With PBEsol, we obtain for Ag9Cu [Pmmm] a density of states within about 0.4 eV of the Fermi level of 0.260 states/eV per atom.